| formula | case | theory | principal ¹³C hyperfine value (smallest in size) [MHz] | principal ¹³C hyperfine value (middle in size) [MHz] | principal ¹³C hyperfine value (largest in size) [MHz] | core-polarization part of the isotropic ¹³C hyperfine coupling [MHz] |
|---|---|---|---|---|---|---|
| 4H-silicon carbide | substitutional magnesium on the silicon site, 4H polytype, charge -1, spin 1/2, on the quasi-cubic site of Si, about Cs symmetry, nucleus: C with 3 Si at 1.85 to 1.86 Å and 1 Mg at 2.18 Å, with the most spin | HSE06 | -2.37 | -2.92 | 144 | -56.7 |